With RPBE on r2SCAN geometries, we obtain for Sb_Nb substitutional defect in amorphous NbN (site average) (remark: not checked against measurements; a learned potential made the glass; sites were chosen for an easy hop of the host's atom) a defect-pair binding energy with a neighbouring V_Nb (positive: attractive, negative: repulsive) of 0.18 eV.